{"compound": "orthorhombic ordered Ta₀.₅Nb₀.₅N", "space_group": "Amm2", "system": "+1% uniaxial strain along [100], other dimensions held", "method": "MACE-MPA-0 (machine-learned potential)", "E_strained − E_unstrained [meV/atom]": 1.814, "uniaxial stress (+ tensile, − compressive) [GPa]": 5.383}
{"compound": "trigonal CdZn₅SeTe₅", "space_group": "P3m1", "system": "+1.6% biaxial strain in the (11-20) plane", "method": "PBEsol", "E_strained − E_unstrained [meV/atom]": 4.020, "mean in-plane stress σ∥ (positive = tensile) [GPa]": 1.434}
{"compound": "monoclinic ordered Sn₀.₅Ge₀.₅O₂", "space_group": "P2₁/c", "system": "+0.5% biaxial strain in the (001) plane", "method": "PET-MAD-S 1.6 (machine-learned potential)", "E_strained − E_unstrained [meV/atom]": 0.590, "mean in-plane stress σ∥ (positive = tensile) [GPa]": 1.763}
{"compound": "orthorhombic PdPb₄", "space_group": "Ccce", "system": "+0.5% uniaxial strain along [010]", "method": "EAM (force field)", "E_strained − E_unstrained [meV/atom]": 0.018, "uniaxial stress (+ tensile, − compressive) [GPa]": 0.043}